DFT results

Calculations on RbIn3O5 (Pnma) with r2SCAN yield a heat of formation of -1.80 eV atom⁻¹.
With r2SCAN, we obtain for a dilute Mg solute in Hf6C5N (C2/m) a solution energy of Mg on the Hf site of 1.26 eV, a Hf-site substitutional solution enthalpy of Mg at solute saturation of 1.45 eV and a Mg_Hf defect relaxation volume ΔV_rel of -0.3 Å3.